Computed values

formula  symmetry  case  functional  remark  hole mass (harmonic mean over directions) [m_e]
SnSi2O6  C2/c  -  GLLB-SC  doubtful  3.962
ordered Sn0.125Si0.875C  Cm  -  mBJ  -  0.714
V3Ga3N8  Pm  -  DFT-PBEsol  -  1.444
SnSiO4  F-43m  -  rSCAN  doubtful  2.529
AgInCr2O8  I-4  -  DFT-PBE  doubtful  2.389
In3AlP3As  P3m1  -  DFT-PBEsol  -  0.156
Sn2SbPCl2  -  sheet  r²SCAN+SOC  -  0.160
In2Sc3Y2N7  R3m  -  DFT-PBEsol  -  0.423